## PdFeOTe (space group #129), at 4.5 gigapascals
DFT-r2SCAN results
remark: doubtful: this method may have relaxed the cell to another structure than the given one
total magnetic moment per atom: 1.1 μB/atom

## Sn₂MnO₄ (space group #135)
DFT-r2SCAN results
remark: not the ground state
total magnetic moment per atom: 0.4 μB/atom

## CoPtCu (space group #44)
DFT-r2SCAN results
total magnetic moment per atom: 0.8 μB/atom

## VNiC (space group P-62m), on the lattice of TiNiC
DFT-HSE06 results
total magnetic moment per atom: 0.3 μB/atom

## RhAg (space group #221)
DFT-PBEsol results
total magnetic moment per atom: 0.5 μB/atom

## CrAg₅ (space group #65)
PBEsol+SOC results
total magnetic moment per atom: 0.7 μB/atom

## Ni4MnGe3 (space group Im-3m)
DFT-HSE06 results
remark: not the ground state
total magnetic moment per atom: 0.6 μB/atom

## La₂Mn₂O₃Te₂ (space group #71)
optB86b-vdW results
total magnetic moment per atom: 0.0 μB/atom

## Nb3Co4Cu (space group I4/mmm), on the lattice of Nb3Ru4Cu
DFT-r2SCAN results
total magnetic moment per atom: 0.6 μB/atom

## MgScIrNi (space group #216), at the lattice parameters of MgScIrRh
WC results
total magnetic moment per atom: 0.0 μB/atom

## Pt8NiAu (space group P4/m)
DFT-PBEsol results
remark: doubtful
total magnetic moment per atom: 0.2 μB/atom

## Ti₃WAu₂ (space group #123)
DFT (LDA) results
remark: doubtful
total magnetic moment per atom: 0.0 μB/atom

## Na₂IrNi (space group #160)
HSE06+D3(BJ) results
total magnetic moment per atom: 0.3 μB/atom

## TaZrCrRu (space group #99), at the lattice parameters of TaNbCrRu
r²SCAN+rVV10 results
total magnetic moment per atom: 0.2 μB/atom

## Ni3AgN (space group Pm-3m), +3% biaxial strain in the (001) plane
r²SCAN+rVV10 results
total magnetic moment per atom: 0.3 μB/atom

## Ni2GeO4 (space group Fd-3m)
DFT-PBEsol results
total magnetic moment per atom: 0.6 μB/atom